Computed values

transition-state theory on optB88-vdW//r2SCAN+rVV10 (no better than guessing on published processes) gives the initial uptake of bis(tert-butylimido)bis(dimethylamido)molybdenum after the inhibitor butanal (100 Pa; a layer with a one-molecule gap in each cell wherever it stays) on pristine W(110) compared with an amorphous Si₃N₄ surface carrying 4.3 NH₂ and 4.3 NH groups per nm² (partial pressure of the precursor: 10 Pa) (remark: r2SCAN+rVV10 missed its lab check on sticking probabilities; first steps on ideal surfaces, not a film's selectivity; one patch of a glass that a learned potential made; the slab has a lower form; this approach missed its lab check on selectivity; uptake on W(110) is rough) a log10 of the uptake rate ratio of W(110) to Si₃N₄ at 150 °C of -15.0 and a log10 of the uptake rate ratio of W(110) to Si₃N₄ at 250 °C of -12.7.